Computed values

non-crystalline SiO2 with 4.1 surface OH groups per square nanometer, reaction [C2H3O2]* + Mo(NtBu)2(NMe2)2 → NMe2* + [C2H3O2]Mo(NtBu)2(NMe2) (Mo(NtBu)2(NMe2)2 = bis(tert-butylimido)bis(dimethylamido)molybdenum) at a full inhibitor layer of acetic acid (bound by AcOH + OH* → C2H3O2* + H2O; 3.4 per nm²), less one molecule per cell,, A = 1.45 nm² per cell by ωB97M-V//r2SCAN+rVV10 (remark: not checked against measurements; an unconfirmed saddle; one patch of a glass that a learned potential made; the slab has a lower form) → apparent activation energy relative to the separated reactants -0.19 eV, reaction barrier from the adsorbed state 0.87 eV